Computed values

According to HSE06 ΔSCF on r2SCAN+rVV10 geometries, an O atom (bonded to C and Si, and to Hf of the surface) of intact adsorbed SiMe3(OEt) on surface-hydroxylated m-HfO2(-111) (2.3 OH_t and 2.3 OH_br per nm²) (adsorption density 0.76 nm⁻²) (remark: its lab check passed, but had no case like this) has an O 1s BE (vs. E_vac of the adsorbate-free surface, one-point calibration to experiment) of 537.74 eV and a ΔE_B(O 1s) relative to the substrate line of 2.55 eV.

At the HSE06 ΔSCF on r2SCAN+rVV10 geometries level, an O atom (bonded to H and C) of intact adsorbed EtCOOH on bare α-Al2O3(0001) (coverage 0.73 per nm²) (remark: at best metastable, as a reacted form is lower; less sure, as electrons probably drifted into a level that the hole pulls down) shows an O 1s BE (vs. E_vac of the adsorbate-free surface, one-point calibration to experiment) of 541.11 eV and a ΔE_B(O 1s) relative to the substrate line of 5.88 eV.

At the PBEsol ΔSCF on r2SCAN+rVV10 geometries level, a surface O atom (bonded to Si, and to Al of the adsorbate; 2.1 Å below the adsorbate-free surface's top heavy atom) beside reacted AlMe2Cl (split into CH3AlCl (on O) and CH3 (on Si)) on amorphous SiO2 surface at a coverage of 4.1 F atoms per nm² (adsorption density 0.69 nm⁻²) (remark: its lab check passed, but had no case like this; one small patch, and a learned potential made the glass; the surface is metastable, as it has a lower form; other products may be lower) shows an O 1s BE (vs. E_vac of the adsorbate-free surface, one-point calibration to experiment) of 537.37 eV and a ΔE_B(O 1s) relative to the substrate line of -1.40 eV.